{"compound": "a-InGaZnO (In:Ga:Zn = 3:1:2)", "system": "In atom (with a share of the trapped electrons; neighbours O at 2.06, 2.09 and 2.15 Å; nearest metal In at 2.92 Å; 1.46 Å from the defect) at an O vacancy (charge 0; the missing O was bonded to 3 In and 1 Ga; nearest metals In at 1.5 Å, Ga at 1.8 Å, In at 2.3 Å, In at 2.4 Å and Zn at 3.0 Å)", "method": "r2SCAN", "remark": "such values missed their lab check, which had only other elements; a learned potential made the glass; it may ionize in a larger cell", "quadrupole coupling C_Q of ¹¹⁵In [MHz]": 224, "field-gradient asymmetry η": 0.41}
{"compound": "amorphous ternary oxide containing indium and gallium in a mole ratio of 1 to 1", "system": "In atom (bonded to 5 O; 3.88 Å from the defect) at an O vacancy holding two H (charge 0; as two H on metals; the missing O was bonded to 3 In and 1 Ga; nearest metals In at 1.9 Å, In at 2.1 Å, Ga at 2.4 Å, In at 2.5 Å and In at 3.9 Å)", "method": "r2SCAN", "remark": "such values missed their lab check, which had only other elements; a learned potential made the glass; the sign means little, as η is near 1", "quadrupole coupling C_Q of ¹¹⁵In [MHz]": 126, "field-gradient asymmetry η": 0.99}
{"compound": "amorphous In2O3", "system": "In atom (bonded to 4 O at 1.99 to 2.18 Å), defect-free, quenched sample 5", "method": "HSE06 on r2SCAN geometries", "remark": "such values missed their lab check, which had only other elements; a learned potential made the glass", "quadrupole coupling C_Q of ¹¹⁵In [MHz]": -292}
{"compound": "amorphous ternary oxide containing indium and gallium in a mole ratio of 3 to 1", "system": "In atom (bonded to 6 O; 2.62 Å from the defect) at interstitial H (charge -1; as a hydroxyl; nearest metals Ga at 2.3 Å, In at 2.4 Å, Ga at 2.6 Å, In at 2.6 Å and In at 3.4 Å)", "method": "LAK on r2SCAN geometries", "remark": "such values missed their lab check, which had only other elements; a learned potential made the glass; it may ionize in a larger cell; metals trap two of the electrons, and in HSE06 such forms are almost never as stable as charge +1", "quadrupole coupling C_Q of ¹¹⁵In [MHz]": 183}